Calculated properties

Within LDA, ordered ZnSe0.75Te0.25 in P3m1 is found to have a me* of 0.08 mₑ. Within r²SCAN, ZnTiCS in R3m is found to have an orientationally averaged effective hole mass (harmonic average) of 0.957 mₑ. Within GGA-PBE, rubidium-intercalated graphite (RbC8) (-2.25% uniaxial strain along [010]) (remark: doubtful) is found to have a DOS within ~0.4 eV of EF of 0.190 states/eV per atom. Within GGA-PBEsol, a 2D sheet of In6TeS5 (+1.5% uniaxial strain along a shortest lattice vector, other dimensions held) is found to have a me* of 0.22 mₑ. Within GGA-PBEsol, AgCuTl2S4 (silver copper thallium sulfide) in I-4 (remark: without LO-TO splitting) is found to have a highest phonon wavenumber at q = 0 (without LO–TO splitting) of 286 cm^-1. Within SevenNet-0 (machine-learned potential), HfTaCSi in R3m (remark: without LO-TO splitting) is found to have a highest phonon wavenumber at q = 0 (without LO–TO splitting) of 510 cm^-1. Within HSE06@PBE, InGaSSe in P-6m2 (-3% uniaxial strain along [1-100]) is found to have a calculated bandgap energy of 1.5 eV. Within GGA-PBEsol, MgSb2 in I4/mmm is found to have a calculated density of 6.138 g/cm³, a mean nearest-neighbor separation of 3.128 Å, a length of lattice vector a of 3.773 Å, a cell parameter along the c axis of 10.18 Å and a shortest interatomic distance involving Mg of 3.128 Å. Within GGA-PBEsol, Al3As2Sb in I-4m2 (remark: doubtful) is found to have a cell parameter along the c axis of 17.49 Å. Within r²SCAN, the Ta-W-Mo compound TaWMo2 in P2/m (+2% biaxial strain in the (001) plane) (remark: doubtful) is found to have an elastic strain energy of 16.72 meV per atom. Within GGA-PBEsol, FeNiP2Br2 in Pm is found to have a shortest Ni–X distance (X in the first shell) of 2.182 Å and a maximum first-shell Ni–neighbour separation r_max of 2.448 Å. Lu2RuCoC2 in Pmmm was studied in MACE-MPA-0 (machine-learned potential), where its Hill-averaged shear modulus GH equals 66.19 GPa and its polycrystalline Young's modulus (Hill) equals 173.1 GPa. Mn3Se2 in P4mm was studied in PET-OMat-S (machine-learned potential), where its incompressibility equals 52 GPa. Ir2PtNiSi4 (iridium platinum nickel silicide) in Pm (+4.5% uniaxial strain along [001]) was studied in GGA-PBE, where its volume equals 14 Å³/atom. RbLaS2 (rubidium lanthanum sulfide) in R-3m (-2% biaxial strain in the (0001) plane) was studied in GGA-PBE, where its out-of-plane strain ε⊥ for the (0001) orientation equals 1.448 %. the Na-Pb compound NaPb in P4/mmm was studied in MACE-MPA-0 (machine-learned potential), where its second-order elastic constant C44 equals 14.15 GPa, its Poisson's ratio νH in the Hill approximation equals 0.290, its longitudinal acoustic velocity (polycrystalline average) equals 2.475 km s⁻¹, its polycrystalline transverse sound velocity equals 1.345 km s⁻¹ and its Debye temperature derived from elastic moduli equals 145.1 K.